Computed values

At the HSE06 ΔSCF on r²SCAN geometries level, the complex formed by silicon on the gallium site and the gallium vacancy in monoclinic InGaZnO$_{4}$ (P2/m) (Ga and Zn ordered in rows, charge -2, atom: O with 1 Ga at 1.80 Å and 2 Zn at 1.89 to 2.00 Å, 2.2 Å from the defect) (remark: such values missed their lab check) shows an O 1s XPS chemical shift vs. the equivalent site in the defect-free crystal of -1.93 eV and an O 1s XPS chemical shift vs. the mean of all oxygen sites in the defect-free crystal of -1.66 eV.